Computed values

Calculations on a C atom (bonded to 3 H and O) of intact adsorbed MeOH on clean α-Al2O3(0001) surface (θ = 0.73 nm⁻²) with r2SCAN ΔSCF on r2SCAN+rVV10 geometries yield a C 1s core-electron binding energy (CEBE) from the adsorbate-free substrate's vacuum level on a scale anchored to one measured line of 292.76 eV.

Calculations on a single Ru adatom on W(110) covered by one pseudomorphic Ta layer with r2SCAN+rVV10 (remark: not checked against measurements; the added element's arrangement is assumed) yield a hopping barrier along the easiest diffusion direction of 0.722 eV.

With HSE06 on r2SCAN+rVV10 geometries, we obtain for Hf0.5Zr0.5O2 in the antipolar Pbca structure with a cation-site Ce doping level of 3.12% (unstressed, disorder represented by a single Zr16Hf15CeO64 quasirandom cell) (remark: not checked against measurements) a calculated VBM–CBM gap (counting any defect levels) of 4.16 eV.

Calculations on gaseous W(OSi(NH2)3)F5 with ωB97X-D3(BJ) yield a net dipole moment of 5.51 D.

Calculations on an O atom (bonded to 4 In at 2.14 to 2.30 Å) in amorphous In2O3 (pristine, quenched model 1) with LAK on r2SCAN geometries (remark: such values missed their lab check; a learned potential made the glass) yield a NQCC C_Q for ¹⁷O of 0.95 MHz.

With LAK on r2SCAN geometries, we obtain for an H atom (of a hydroxyl; nearest O at 0.976 and 1.74 Å; its O has Zn at 1.94 Å (which has 4 O), In at 2.33 Å (4 O), In at 2.47 Å (7 O)) at interstitial H (charge -1; as a hydroxyl; nearest metals Zn at 2.4 Å, Zn at 2.5 Å, In at 2.6 Å, In at 2.6 Å and In at 2.8 Å) in amorphous In-Zn oxide (In:Zn = 1:2) (remark: such values missed their lab check, which had only other elements; a learned potential made the glass; it may ionize in a larger cell; metals trap two of the electrons, and in HSE06 such forms are almost never as stable as charge +1; includes a lasting rearrangement of the glass) a quadrupolar coupling C_Q(²H) of 0.245 MHz and an EFG tensor asymmetry of 0.07.

Calculations on the second transition state in the aqueous cleavage of the Sn-O bond of Sn(OH)3-OSn(OH)3 (a cluster model of SnO2) by H2SO4 (3 further explicit waters, etchant at 1 mol/L, its parts already together, a path on which the metal first binds the new group; at this point: H transfer) with B3LYP-D4/C-PCM yield an internuclear distance of the scissile Sn–O bond to the leaving group of 2.417 angstrom and a magnitude of the imaginary wavenumber of 711 1/cm.

With vdW-DF-cx, we obtain for the fcc Cu(111) / one sheet of graphene / hcp Ru(0001) junction (listed from the bottom up, matched at 16:16:13 surface cells, strained by up to 1.8%, each crystal's close-packed rows turned from the last one's by 0° then 14°, taking the sheet's zigzag rows) (remark: the same calculation in r2SCAN missed its lab check; an idealized interface) a work of adhesion (between the lower Cu and the graphene) of 0.65 J/m² and a work of adhesion (between the graphene and the upper Ru) of 1.25 J/m².